formula; symmetry; method; remark; result
monoclinic AuPSc₄Se₂; P2/m; DFT (r2SCAN); -; worst-axis ρ_0λ 25.3 ×10⁻¹⁶ Ω m²
orthorhombic Al₅CuPd₆; Immm; DFT (r2SCAN); -; worst-axis ρ_0λ 10.1 ×10⁻¹⁶ Ω m²
orthorhombic La₃NPd; Pnma; DFT (r2SCAN); metallic, and in good metals electrons carry most of the heat; "bulk-to-shear modulus ratio 3.54; longitudinal elastic wave velocity (v_l) 3.74 km s⁻¹; shear-wave speed c_s 1.69 km s⁻¹; mean acoustic wave velocity 1.91 km s⁻¹; Debye temperature 195 K; amorphous limit of the lattice thermal conductivity 0.46 W/m·K"
tetragonal AcAg₄Cd₂; I4/mmm; DFT (r2SCAN); -; "Ac 6d partial density of states at the Fermi level per eV per Ac atom 1.18; Ac 5f partial density of states at the Fermi level per eV per Ac atom 0.22; Ag 4d partial density of states at the Fermi level per eV per Ag atom 0.039; Cd 4d partial density of states at the Fermi level per eV per Cd atom 0.008"